We ran MS-B86bl on a neutral V_In center (9-fold site) in trigonal InSr2 [P31m, No. 157] (27 atoms per supercell) and found that its density of states within about 0.4 eV of the Fermi level is 0.820 states/eV per atom.